Simulation summary

## monoclinic HfO2 with a fluorinated (001) face carrying bridging fluorine at an areal density of 7.6 nm⁻², surface F atom (bonded to 2 Hf; level with the surface's top heavy atom; one of 4 alike)
r2SCAN+rVV10 results
remark: one of several forms of this termination; the surface is metastable, as it has a lower form
shortest bond length F-Hf: 2.09 Å
longest bond length F-Hf: 2.12 Å

## C-type Sc2O3, Al substitutional on Sc (Al_{Sc}), lowest-energy configuration for each charge state
DD-r2SCAN results
remark: not checked against measurements
relaxation volume (charge 0): -8.4 Å³
slope of the formation energy with tensile biaxial strain in the (001) plane (charge 0): 112 meV/%
slope of the formation energy with tensile strain under uniaxial stress along [110] (charge 0, minimum over orientations): 36 meV/%
slope of the formation energy with tensile strain under uniaxial stress along [110] (charge 0, maximum over orientations): 50 meV/%

## B2 AlNi (Pm-3m), Cd substitutional on Al (Cd_{Al})
PBEsol results
remark: not checked against measurements
change in formation energy at a hydrostatic volume change of -1.5%: 96 meV
change in formation energy at a hydrostatic volume change of +1.5%: -93 meV
change in formation energy at -2% biaxial strain in the (001) plane: 79 meV
change in formation energy at +2% biaxial strain in the (001) plane: -95 meV
change in formation energy at -1% strain under uniaxial stress along [100]: 12 meV
change in formation energy at +1% strain under uniaxial stress along [100]: -14 meV

## a-In-Zn-O (cation ratio In:Zn = 1:1), O atom (bonded to 4 In; 3.31 Å from the defect) at interstitial H (charge -1; as a hydroxyl; nearest metals In at 2.3 Å, In at 2.7 Å, Zn at 2.8 Å, In at 2.8 Å and Zn at 3.0 Å)
HSE06 on r2SCAN geometries results
remark: such values missed their lab check; a learned potential made the glass; it may ionize in a larger cell; metals trap two of the electrons, and in HSE06 such forms are almost never as stable as charge +1; includes a lasting rearrangement of the glass
quadrupole coupling C_Q of ¹⁷O: -1.64 MHz

## cubic C (Fd-3m), tensile axis ∥ [221], all other σ_ij = 0
RPBE results
true tensile stress (at 1% tensile strain): 10.9 GPa
true tensile stress (at 2.5% tensile strain): 25.9 GPa
true tensile stress (at 5% tensile strain): 47.3 GPa
true tensile stress (at 7.5% tensile strain): 64.3 GPa
true tensile stress (at 10% tensile strain): 76.6 GPa
true tensile stress (at 12.5% tensile strain): 83.1 GPa

## β-Si3N4(0001) with NH2 and NH coverages of 6.0 and 6.0 nm⁻², etch step (*N)2(*NH)Si(SH) + HF(g) → (*N)2(*NH)SiF + H2S(g) (HF replacing SH), cell area 1.50 nm²
HSE06-D3(BJ)//r2SCAN+rVV10 results
lowest unoccupied level of the slab (after the step, with any gaseous product gone, relative to vacuum): -0.74 eV

## amorphous ZrO2 between TiN(001) electrodes with 5.2 more O per nm², Zr atom (bonded to 6 O at 1.91 to 2.21 Å; 3.2 Å into the amorphous ZrO2 from the electrode's outer plane) in a stack
LAK ΔSCF on r2SCAN geometries results
remark: atoms' shifts narrowly missed their lab check; one small model of the interface; a final state screened by an electron from the metal, up to 1 eV under the poorly screened one; the shift's zero is unsure by a few tenths of an eV
core-level Zr 3d binding-energy shift (relative to the mean line 3 to 5.5 Å from the metal in the amorphous ZrO2): -0.51 eV

## HfCp2Me2 adsorbed on hydroxylated anatase TiO2(001), with 4.7 terminal OH per nm², coverage 0.78 per nm², intact
r2SCAN+rVV10 results
remark: the real surface's reconstruction is left out
deformation energy of the surface: 0.03 eV
deformation energy of the adsorbate: 0.05 eV
interaction energy of the deformed adsorbate and surface: -0.89 eV
nonlocal dispersion term of the adsorption energy: -0.51 eV

## all-amorphous SiO2-on-InGaZnO4 stack, In atom (bonded to 5 O at 1.98 to 2.43 Å; 3.3 Å from the defect's centre; 0.7 Å into the amorphous SiO2 from the interface) at an O vacancy (charge 0; 1.3 Å into the amorphous InGaZnO4 from the interface) in a stack
PBEsol ΔSCF on HSE06 geometries results
remark: atoms' shifts narrowly missed their lab check; one small model of the interface; includes a wider rearrangement of the stack; includes this model's interface dipole
core-level In 3d binding-energy shift (relative to the mean line inside the amorphous InGaZnO4 without the defect): 0.51 eV
initial-state part of the In 3d shift (relative to the mean line inside the amorphous InGaZnO4 without the defect): 0.27 eV
final-state (screening) part of the In 3d shift (relative to the mean line inside the amorphous InGaZnO4 without the defect): 0.24 eV

## a-Ga-Zn-O (cation ratio Ga:Zn = 1:5), O atom (neighbours Zn at 1.96 Å (which has 4 O), Zn at 1.97 Å (4 O), Zn at 2.03 Å (3 O), Zn at 2.07 Å (4 O); 5.45 Å from the defect) at an O vacancy holding one H (charge 0; as H on metal; the missing O was bonded to 1 Ga and 2 Zn; nearest metals Ga at 1.6 Å, Zn at 2.1 Å, Zn at 2.9 Å, Zn at 3.1 Å and Zn at 3.5 Å)
HSE06 on r2SCAN geometries results
remark: a learned potential made the glass; this form is never the stable one in HSE06
net s spin on the atom (in its PAW sphere): 0.006 electrons
net p spin on the atom (in its PAW sphere): 0.041 electrons

## the reaction Ni(CH2CHCH2)2(g) + Si2H6(g) → NiSi2(s) + 3 C2H2(g) + 5 H2(g)
ωB97M-V with measured sublimation enthalpies and rev-vdW-DF2's formation energy of the solid results
remark: this method missed its lab check
reaction enthalpy at 298 K: 3.23 eV

## lutetium-doped wurtzite AlN (8.33% of cation sites), single-domain, fully relaxed Al44Lu4N48 supercell, one special quasi-random structure
LDA results
remark: not checked against measurements
piezoelectric constant e33: 1.85 C/m²
piezoelectric constant e31: -0.71 C/m²
piezoelectric constant e15: -0.35 C/m²
piezoelectric constant e31,f of a clamped film: -1.42 C/m²